Calculated properties

thermal ALD of CoAl on Al/Co-terminated CoAl(110) from Co(acac)3, then Al(N(CH3)2)3, then H2, doses: 10 Pa for 2 s then 100 Pa for 10 s then 100 Pa for 10 s, with 5 s purges, acac: acetylacetonate by a mean-field microkinetic model on rev-vdW-DF2 (worse than guessing on published processes) (remark: this model missed its lab check; the model has no sink for the precursor's carbon, so any that stays limits growth; no growth of CoAl, with solid Al2O3 favoured; that may be false, as this functional puts deposition too far uphill) → net Al growth per cycle at 100 °C 0.010 atoms/nm², net Co growth per cycle at 100 °C 0.00 atoms/nm²
thermal ALD of CuAl on Al/Cu-terminated η2-CuAl(001) (axes b < c < a) from Cu(P(CH3)3)(acac), then AlH3(N(CH3)3), doses: 10 Pa for 2 s then 100 Pa for 10 s, with 5 s purges, acac: acetylacetonate by a mean-field microkinetic model on r²SCAN+rVV10//rev-vdW-DF2 (worse than guessing on published processes) (remark: this model missed its lab check; growth from the precursor alone may be false; the model has no sink for the precursor's carbon, so any that stays limits growth; saturation is unsure, as dense layers rebuild the surface; the cycles deposit an excess of the co-reactant's metal, off the film's composition, with solid Al2O3 favoured; the co-reactant alone keeps depositing its own metal) → net Al growth per cycle at 200 °C 1000 atoms/nm², net Cu growth per cycle at 200 °C 2.4 atoms/nm², net Al growth per cycle at 300 °C 69000 atoms/nm², net Cu growth per cycle at 300 °C 2.3 atoms/nm²
thermal ALD cycle Ni(CH2CHCH2)2 → purge → Al(C2H5)3 → purge for Ni2Al3 on the Al-terminated (10-11) surface of Ni2Al3, doses: 10 Pa for 2 s then 100 Pa for 10 s, with 5 s purges by a mean-field microkinetic model on r²SCAN+rVV10//rev-vdW-DF2 (worse than guessing on published processes) (remark: this model missed its lab check; growth from the precursor alone may be false; the precursor already loosens a ligand as it lands; the model has no sink for the precursor's carbon, so any that stays limits growth; saturation is unsure, as dense layers rebuild the surface; no growth of Ni2Al3, with solid C favoured; that may be false, as this functional puts deposition too far uphill; the co-reactant alone keeps depositing its own metal; a gap in growth may be false, as a full layer can jam in the model) → net Al growth per cycle at 300 °C 0.00 atoms/nm², net Ni growth per cycle at 300 °C 0.00 atoms/nm²
thermal ALD of CuAl2 on Al/Cu-terminated θ-CuAl2(101) from [CuI]3, then AlI3, then H2, doses: 10 Pa for 2 s then 100 Pa for 10 s then 100 Pa for 10 s, with 5 s purges by a mean-field microkinetic model on rev-vdW-DF2 (worse than guessing on published processes) (remark: this model missed its lab check; growth may be false or begin too cold, as the functionals may put it too far downhill; growth from the precursor alone may be false; saturation is unsure, as dense layers rebuild the surface; by-products leave only because the model's crowding weakens their binding; unlimited, CVD-like growth from an endless supply of gas, off the film's composition, with solid CuI favoured; growth may be false, as a reactant would probably just condense) → net Al growth per cycle at 100 °C 0.00 atoms/nm², net Cu growth per cycle at 100 °C 14 atoms/nm²
thermal ALD of RuAl on Al/Ru-terminated RuAl(110) from Ru(dmbd)(CO)3, then Al(CH3CH(CH2)CH3)3, doses: 10 Pa for 2 s then 100 Pa for 10 s, with 5 s purges, dmbd: 2,3-dimethylbutadiene by a mean-field microkinetic model on optB88-vdW//rev-vdW-DF2 (worse than guessing on published processes) (remark: this model missed its lab check; the model has no sink for the precursor's carbon, so any that stays limits growth; no growth of RuAl, with solid C favoured; that may be false, as this functional puts deposition too far uphill) → net Al growth per cycle at 200 °C 0.00 atoms/nm², net Ru growth per cycle at 200 °C 0.00 atoms/nm², net Al growth per cycle at 300 °C 0.00 atoms/nm², net Ru growth per cycle at 300 °C 0.00 atoms/nm², net Al growth per cycle at 400 °C 0.00 atoms/nm², net Ru growth per cycle at 400 °C 0.00 atoms/nm²
thermal atomic layer deposition of NiAl from NiCl2, followed by Al(CH3)2Cl and then H2, on the Al-terminated NiAl(100) surface, doses: 10 Pa for 2 s then 100 Pa for 10 s then 100 Pa for 10 s, with 5 s purges by a mean-field microkinetic model on optB88-vdW//rev-vdW-DF2 (worse than guessing on published processes) (remark: this model missed its lab check; growth may be false or begin too cold, as the functionals may put it too far downhill; growth from the precursor alone may be false; saturation is unsure, as dense layers rebuild the surface; self-limited growth, off the film's composition, with solid C favoured; not yet steady) → net Al growth per cycle at 100 °C 0.00 atoms/nm², net Ni growth per cycle at 100 °C 1.8 atoms/nm²
thermal ALD of Al3Ti on Al-terminated Al3Ti(110) from Ti(CH3)Cl3, then Al(CH3)2Cl, then H2, doses: 10 Pa for 2 s then 100 Pa for 10 s then 100 Pa for 10 s, with 5 s purges by a mean-field microkinetic model on r²SCAN+rVV10//rev-vdW-DF2 (worse than guessing on published processes) (remark: this model missed its lab check; growth from the precursor alone may be false; the model has no sink for the precursor's carbon, so any that stays limits growth; saturation is unsure, as dense layers rebuild the surface; growth, with solid TiC favoured; the amount may depend on the film's assumed reach; the co-reactant alone keeps depositing its own metal) → net Al growth per cycle at 300 °C 16 atoms/nm², net Ti growth per cycle at 300 °C 5.7 atoms/nm²
thermal ALD of TiAl on Al-terminated γ-TiAl(110) from Ti(CH3CH(CH3)O)4, then Al(C2H5)3, doses: 10 Pa for 2 s then 100 Pa for 10 s, with 5 s purges by a mean-field microkinetic model on r²SCAN+rVV10//rev-vdW-DF2 (worse than guessing on published processes) (remark: this model missed its lab check; the model has no sink for the precursor's carbon, so any that stays limits growth; saturation is unsure, as dense layers rebuild the surface; the slab's lower magnetic state isn't used; no growth of TiAl, with solid TiC favoured; that may be false, as this functional puts deposition too far uphill; the co-reactant alone keeps depositing its own metal) → net Al growth per cycle at 400 °C 0.014 atoms/nm²